monoclinic Pd3Ag2Sn (P2/m) by PET-OMat-S (machine-learned potential) → formation energy -0.30 eV per atom